Computed values

crystal & symmetry & system & method & remark & result \\
\hline
SrSn2Se3 & Pmc21 & - & r2SCAN & - & ΔH$_f$ -1.0 eV atom⁻¹ \\
Sr$_2$CN$_2$F$_2$ & P$\bar{3}$m1 & (11$\bar{2}$0) surface plane, film thickness 8.0 Å & HSE06 & - & computed minimum vertical band gap 3.787 eV \\
Mg2Au4CuSn & R-3m & (10-10) surface, 5.3 Å film & r2SCAN & - & WF 4.5 eV \\
TiMo$_2$S$_6$ & Cm & - & HSE06+D3(BJ) & doubtful & computed minimum vertical band gap 0.567 eV \\
NbRh$_8$ & I4/mmm & - & r2SCAN+rVV10 & - & atomic volume 14 Å3/atom \\
Pd$_8$Zn$_2$As & Immm & $\mathrm{Zn_{Pd}}^{0}$ (next to 8 Pd and 4 Zn), 33-atom simulation cell & r2SCAN & - & mean density of states in a window of roughly ±0.4 eV centred on E$_F$ 0.369 states/eV per atom \\
LaIrCoSi$_2$ & I$\bar{4}$m2 & $\mathrm{V_{Si}}^{0}$, 25-atom simulation cell & r2SCAN+rVV10 & - & mean density of states in a window of roughly ±0.4 eV centred on E$_F$ 0.518 states/eV per atom \\
MgScPt$_4$Si$_2$ & Amm2 & $\mathrm{V_{Si}}^{0}$ (6-fold site), 24-site supercell, all Δμ = 0 relative to the elemental phases & r2SCAN & - & formation energy 2.3 eV \\
MgCdSSe & Pmn2$_1$ & (100) surface plane, film thickness 10.4 Å & HSE06 & - & ionization energy 6.6 eV \\
FeCu2Al4 & R-3m & (11-20) surface, 10.2 Å film & r2SCAN & - & mean density of states in a window of roughly ±0.2 eV centred on E$_F$ 0.417 states/eV per atom; spin polarization near the Fermi level -8.61 %; maximum local spin moment 2.270 μB \\
V$_{12}$CuGe$_3$ & Pmmm & - & HISS & - & mean density of states in a window of roughly ±0.4 eV centred on E$_F$ 0.756 states/eV per atom \\
FePt$_2$Ni & I$\bar{4}$m2 & (100) surface plane, film thickness 3.7 Å & HSE06 & - & computed energy gap 0.0 eV \\
In$_2$GaAl$_2$As$_5$ & Imm2 & (010) surface plane, film thickness 8.3 Å & HISS+SOC & - & EA 3.8 eV \\
K$_3$Na$_3$Bi$_2$ & P3m1 & $\mathrm{Cs_{K}}$ (next to 4 Bi, 1 K and 6 Na), 1 in every 12 substituted & PBEsol & - & computed HOMO-LUMO gap 0.000 eV \\
Ti$_3$Co$_4$Zn & R$\bar{3}$m & - & r2SCAN+rVV10 & - & mean density of states in a window of roughly ±0.4 eV centred on E$_F$ 0.410 states/eV per atom; spin polarization near the Fermi level 59.17 %; maximum local spin moment 1.135 μB \\
TbCu4In & No. 216 & Sc-on-Tb substitution, 1 out of 4 & PBEsol & - & unit cell dimension a 7.095 angstrom; mean distance between the dopant and its 16 nearest neighbours 2.937 angstrom; ΔV/V (per-atom volumes) -1.629 % \\
Ba2MgAl2As4 & C2/m & (010) surface, 6.1 Å film & HSE06 & doubtful: it includes the strain energy of another functional's geometry & surface energy γ 0.9 J m-2 \\
Ca2Pd2Zn & C2/m & - & r2SCAN & - & mean density of states in a window of roughly ±0.4 eV centred on E$_F$ 0.387 states/eV per atom \\
YPdTl & P31m & $\mathrm{V_{Pd}}^{0}$ (next to 3 Tl and 6 Y), 27-atom simulation cell & r2SCAN+SOC & - & mean density of states in a window of roughly ±0.4 eV centred on E$_F$ 0.588 states/eV per atom \\
K2LiInAs2 & Cmce & (010) surface, 7.8 Å film & HSEsol & - & computed minimum vertical band gap 1.011 eV \\
Cd$_2$Hg$_2$STe$_3$ & R3m & (11$\bar{2}$0) surface plane, film thickness 11.2 Å & SCAN+rVV10 & - & ionization energy 5.3 eV \\
NbV$_2$Ga$_2$ & - & film with its surfaces parallel to the (001) planes, t$_{film}$ ≈ 10 Å, surface ∥ parent {110}_tet & HSE06 & doubtful & WF 3.2 eV \\
Sc3Fe8Ga & R3m & Pt substituting for Fe (site 2 of 4), 4.17% Pt & OFR2 & - & mean density of states in a window of roughly ±0.4 eV centred on E$_F$ 0.752 states/eV per atom; spin polarization near the Fermi level -12.44 %; net spin magnetisation per cell 35.77 μB; maximum local spin moment 1.871 μB \\
Hf$_2$Se$_3$ & P2$_1$/m & $\mathrm{V_{Hf}}^{0}$ (site 1 of 2), 30-atom simulation cell & PBEsol & doubtful: it relaxed to a cell whose proportions differ from the given one's by over 8% & mean density of states in a window of roughly ±0.4 eV centred on E$_F$ 0.404 states/eV per atom \\
plattnerite (lead dioxide) & - & $\mathrm{Ta_{Pb}}$, 1 in every 8 substituted & GAM & - & substitutional energy -6.1 eV \\
InSiTe$_3$ & P$\bar{3}$1m & 2D slab, 1 monolayer & PBEsol+D3 & - & EA 4.4 eV \\
Ag$_3$AuSe$_2$ & R32 & $\mathrm{Cd_{Ag}}$, 1 in every 12 substituted & PBEsol & - & mean density of states in a window of roughly ±0.4 eV centred on E$_F$ 0.173 states/eV per atom \\
PtNi$_3$GeSi$_3$ & R3 & $\mathrm{V_{Si}}^{0}$, 32-site supercell, all Δμ = 0 relative to the elemental phases & r2SCAN & - & formation energy -1.4 eV \\
BiSbS$_2$I$_2$ & Pmn2$_1$ & 2D slab, 1 monolayer & HSE06@PBE & doubtful: the k-points may have missed a band edge, or a crossing of bands & computed energy gap 2.4 eV \\
tetradymite (Bi$_2$Te$_2$S) & - & $\mathrm{Er_{Bi}}$, 1 in every 14 substituted & rVV10 & - & net spin magnetisation per cell 2.926 μB; maximum local spin moment 2.715 μB \\
Cu$_2$Ni$_3$Ge$_2$ & R$\bar{3}$m & - & HSE06 & doubtful: it includes the strain energy of another functional's geometry & ΔH$_f$ -0.2 eV atom⁻¹ \\
TaVO5 & Pnma & Br substituting for O (site 1 of 4), 1 in 20 & PBEsol & doubtful & substitutional energy 3.1 eV \\